Compound  Space group  Functional  Remark  Electron effective mass [mₑ]
ZnPbSeTe  #160  r2SCAN  -  0.53
In2Sc3N5  #12  PBEsol  -  0.47
Be4Se3O  #215  PBEsol  -  0.37
HgAg2SiSTe3  #8  r2SCAN  -  0.14
Cu2B2STeSe2  C2  LDA  -  0.35
K2MgSiS4  I-42m  r2SCAN+D3(BJ)-ATM  -  0.59
MgCd3STe3  #156  LDA  -  0.11
As2S2Se  #160  rev-vdW-DF2  doubtful: two programs disagree under rev-vdW-DF2  0.18
Ca2NaRbP2  #99  r2SCAN  doubtful  0.64
Zn5Se2Te3  #119  PBEsol  -  0.08
Tl4Hg2ClF3  #21  PBEsol  -  0.26
Zn5MgS4Te2  #8  r2SCAN+rVV10  -  0.19